Simulation summary

compound	space group	method	remark	formation energy per atom [eV atom⁻¹]	expt.
ordered Al0.25In0.75Sb	Cm	PW91	doubtful: it includes the strain energy of another functional's geometry	-0.14	-
Al2TeO6	Cmmm	GGA-PBE	-	-1.99	-
SnBiScTe4	R3m	GGA-PBEsol	doubtful: it includes the strain energy of another functional's geometry	-0.66	-
trigonal SrGe2	-	PBE+D3(BJ)	-	-0.56	-
SnMgSeTe	R3m	DFT-LDA	-	-0.37	-
Mg1 S1 Se1 Sn1	R3m	r2SCAN+D3(BJ)	doubtful: it includes the strain energy of another functional's geometry	-0.97	-
ordered Cd0.8Zn0.2Se	I-4m2	GGA-PBEsol	-	-0.57	-
Bi3 Nb2 Ta1	Cm	GGA-PBE	-	0.39	-
Mg6 O7 Zn1	C2/m	SevenNet-l3i5 (machine-learned potential)	-	-2.50	-
Ca1 P4 Pd4 Ta1	C2/m	revTPSS	doubtful: it includes the strain energy of another functional's geometry	-0.51	-
Ga2 Zn1	P4/mmm	GGA-PBE	-	0.03	-
Ag2 Ge1 S3	Cc	SevenNet-0 (machine-learned potential)	-	-0.23	Ag2 Ge1 S3 (Cmc21): formation enthalpy -198 kJ/mol, or -0.342 eV/atom (298 K, EMF)
Ge1 In2 S2 Te2	Imm2	r2SCAN meta-GGA	-	-0.28	-
ordered ScRuGe0.5Si0.5	Pmn2_1	PET-OMAD-S (machine-learned potential)	-	-0.85	-
LaNbO4	Cmmm	GGA-PBE	-	-2.90	-
cristobalite-type BAsO4	-	GGA-PBE	-	-1.68	-